dried amorphous SiO2, with strained, exposed Si and 1.4 free OH per nm², surface O atom (bonded to Si, and to Hf of the adsorbate; 0.2 Å below the adsorbate-free surface's top heavy atom) beside the adsorbed product of the step O-H* + HfCl4 → O-HfCl3* + HCl, coverage 0.69 per nm²
functional: r2SCAN+rVV10
remark: one small patch, and a learned potential made the glass; the surface is metastable, as it has a lower form; the product may have lower forms
r(O-Si): 1.63 angstrom
r(O_surf–Hf_ads): 1.90 angstrom